First-principles data

| Formula | Symmetry | Functional | Result |
|---|---|---|---|
| Sr2NiPtO6 | P21/c | r²SCAN+U | volume per atom 12.3 A^3/atom |
| GeTe2 | Ibam | r²SCAN+rVV10 | electronic density of states N(EF) with SO coupling 0.10 per eV per atom |